{"compound": "YScInN3(010) slab", "space_group": "Imm2", "system": "7.1 Å thick film", "method": "HSE", "electron affinity [eV]": 2.07}
{"compound": "Li2Ag2Cl3Br", "space_group": "R3m", "system": "(11-20) surface, 5.7 Å film", "method": "GGA-PBEsol", "electron affinity [eV]": 3.07}
{"compound": "In3GaN4", "space_group": "R3m", "system": "(11-20) surface, 8.6 Å film", "method": "r²SCAN+D4", "electron affinity [eV]": 4.66}
{"compound": "YSc2N3(110) slab", "space_group": "I4/mmm", "system": "6.9 Å thick film", "method": "GGA-PBE", "electron affinity [eV]": 3.01}
{"compound": "CuInP2Se6", "space_group": "P-31c", "system": "2D slab, 2L", "method": "PBE+D3(BJ)", "electron affinity [eV]": 4.84}
{"compound": "monoclinic ZrO2(010) slab", "space_group": "P21/c", "system": "5.2 Å thick film", "method": "HSE06@PBE", "electron affinity [eV]": 1.39, "observed": "ZrO2 (phase not stated): electron affinity 2.07 eV"}
{"compound": "diamond cubic Si", "space_group": "Fd-3m", "system": "(111) surface, 12.6 Å film, hydrogen-capped", "method": "DFT-LDA", "electron affinity [eV]": 4.01}
{"compound": "MnSb2F12", "space_group": "P-1", "system": "2D slab, 2L", "method": "rVV10", "electron affinity [eV]": 6.79}
{"compound": "LaYSc2O6", "space_group": "Cm", "system": "(010) surface, 6.9 Å film", "method": "TPSS", "electron affinity [eV]": 1.54}
{"compound": "ilmenite-type LiNbO3(0001) slab", "system": "18.9 Å thick film", "method": "GGA-PBEsol", "electron affinity [eV]": 2.76, "observed": "LiNbO3 (R3c): electron affinity 1.5 eV"}
{"compound": "In2GaAs3", "space_group": "I-4m2", "system": "(100) surface, 8.4 Å film", "method": "GGA-PBE", "electron affinity [eV]": 3.98}
{"compound": "O1-NiO2", "space_group": "P-3m1", "system": "sheet, 1 layer", "method": "LDA+U", "electron affinity [eV]": 7.24}
{"compound": "Ga3AlAs4(010) slab", "space_group": "Cm", "system": "4.1 Å thick film", "method": "PBE+D3(BJ)", "electron affinity [eV]": 3.73}
{"compound": "Nb3Br8", "space_group": "R-3m", "system": "2D slab, 2L", "method": "HSE06@PBE", "electron affinity [eV]": 4.01}
{"compound": "hexagonal LiO(11-20) slab", "space_group": "P63/mmc", "system": "4.7 Å thick film", "method": "HSE06@PBE", "electron affinity [eV]": 1.69}
{"compound": "chalcopyrite AgGaSe2", "space_group": "I-42d", "system": "(110) surface, 6.3 Å film", "method": "GGA-PBE", "electron affinity [eV]": 4.30}